Calculations on IrVO4 (Cmcm) with HSE06 yield a formation enthalpy of -1.7 eV atom⁻¹.

Calculations on BaAgTeF (P4/nmm) with r2SCAN+rVV10 yield a formation enthalpy of -2.2 eV atom⁻¹.

Measurements on MgZn2 (P63/mmc) find a formation enthalpy of -32.7 kJ/mol (MgZn2 type (C14), 298 K). With r²SCAN, we obtain for eta-MgZn2 a formation enthalpy of -0.2 eV atom⁻¹.

With r²SCAN, we obtain for Ho3Rh2Si3 (Cmcm) a formation enthalpy of -1.1 eV atom⁻¹.

Calculations on Pt8AlGe7 (Pm) with OFR2 yield a formation enthalpy of -0.5 eV atom⁻¹.

Calculations on InPO4 (indium phosphate) (Imma) with r2SCAN+rVV10 yield a formation enthalpy of -2.2 eV atom⁻¹.

Calculations on Ba2AlTaO6 (barium aluminum tantalate) (R-3m) with HSE06 yield a formation enthalpy of -3.1 eV atom⁻¹.

Calculations on Sr2Ir (I4/mcm) with PBEsol yield a formation enthalpy of 0.0 eV atom⁻¹.

Calculations on Zn2TiON2 (Cmc2_1) with HSE06 yield a formation enthalpy of -1.1 eV atom⁻¹.

With r²SCAN, we obtain for Hf6C5 (C2/m) (spin polarization neglected) a formation enthalpy of -1.0 eV atom⁻¹.

Calculations on ScIn3O6 (Ia-3) with r²SCAN yield a formation enthalpy of -2.3 eV atom⁻¹.

Calculations on Mg3Ti4GeO12 (R-3) with r²SCAN yield a formation enthalpy of -3.0 eV atom⁻¹.

With r²SCAN, we obtain for MgAl2Ge2N4 (P-3m1) a formation enthalpy of -0.7 eV atom⁻¹.

With r²SCAN, we obtain for RbCdAs (P2_13) a formation enthalpy of -0.5 eV atom⁻¹.

With HSE06+D3, we obtain for WBSe2S (R3m) a formation enthalpy of -0.5 eV atom⁻¹.

Calculations on ordered In0.5Al0.5N (Pmc2_1) with r²SCAN yield a formation enthalpy of -0.8 eV atom⁻¹.

With r²SCAN, we obtain for Ba3Lu2O5Cl2 (I4/mmm) a formation enthalpy of -3.3 eV atom⁻¹.

Calculations on RbNa2TaP8 (P4/nnc) with r2SCAN+rVV10 yield a formation enthalpy of -0.4 eV atom⁻¹.

Calculations on Cu3TaSe2S2 (Cmm2) with HSE06 yield a formation enthalpy of -0.7 eV atom⁻¹.

Calculations on ordered Mg0.25Zn0.75Te (I-42m) with r²SCAN yield a formation enthalpy of -0.7 eV atom⁻¹.

Calculations on Y5Co4Al3 (Pmc2_1) with r²SCAN yield a formation enthalpy of -0.2 eV atom⁻¹.

Calculations on Dy2CuGa2O7 (Pnnm) with r²SCAN yield a formation enthalpy of -2.6 eV atom⁻¹.

When Fe3Si (Fm-3m) is measured, the formation enthalpy is -93.8 kJ/mol (298 K). With r²SCAN, we obtain for Fe3Si (triiron silicide) (P6_3/mmc) a formation enthalpy of -0.2 eV atom⁻¹.

With r²SCAN, we obtain for BaSrSF2 (Amm2) a formation enthalpy of -3.5 eV atom⁻¹.

Calculations on ordered Hg0.5Zn0.5SiAs2 (I-4) with r2SCAN+rVV10 yield a formation enthalpy of -0.1 eV atom⁻¹.

With r2SCAN+rVV10, we obtain for ordered Mg0.5Zn0.5O (Pna2_1) a formation enthalpy of -2.3 eV atom⁻¹.

With r²SCAN, we obtain for RhPt6Ge (Fm-3m) a formation enthalpy of -0.1 eV atom⁻¹.

Calculations on Ta2W9As (P4/nmm) with PBEsol yield a formation enthalpy of -0.1 eV atom⁻¹.

Calculations on BaBe2O3 (Cmcm) with r²SCAN yield a formation enthalpy of -2.8 eV atom⁻¹.

Calculations on Mg4As2Te (I-4m2) with HSE06+D3 yield a formation enthalpy of -0.7 eV atom⁻¹.

Calculations on Sr7Pd8AuF48 (P-1) with HSE06 yield a formation enthalpy of -2.3 eV atom⁻¹.

Calculations on LiZr3Ni2N (Fd-3m) with PBEsol yield a formation enthalpy of -0.7 eV atom⁻¹.